Simulation summary

According to r²SCAN, Ba2Ti3MnAs4O2 (space group Fmmm) (remark: doubtful) has an elastic-constant Debye temperature T_D of 280.4 K.
At the HSE06 level, LaNiSi (space group I41md) (remark: without LO-TO splitting) shows a highest Γ-point phonon frequency of 302 cm^-1.